Formula; Symmetry; Functional; Remark; Result
Ge2SeS; P63mc; r2SCAN+rVV10; -; average volume per atom 22.4 Å^3/atom
NiHAsO₄·H₂O; Cmc2₁; r2SCAN+U; -; formation energy -1.27 eV per atom
LiErS₂; P3̄m1; HSE; 4f levels left out; theoretical direct band gap 3.45 eV
Gd₂CSe; R3̄m; GGA-PBE; -; "largest site-resolved magnetic moment 6.88 Bohr magnetons; magnetic polarization J 0.00 T; magnitude of the spin polarization at the Fermi level 34 %; energy by which FM order is favored over the best competing order -2.1 meV per magnetic atom"
Mn₃SbO₆; P1; r2SCAN+rVV10; -; average volume per atom 11.2 Å^3/atom
BaCo5Sb3; Cmcm; r²SCAN; -; average volume per atom 18.8 Å^3/atom
YMn₄Au₃; P4/mmm; r²SCAN; -; "ρ_calc 10.64 g/cc; energy above the convex hull of competing phases 55 meV per atom; atomization energy per atom 3.86 eV per atom; DOS(EF) 0.38 per eV per atom"
Li₇Si₂O₆(AsO₄); Cm; r²SCAN; -; formation energy -2.46 eV per atom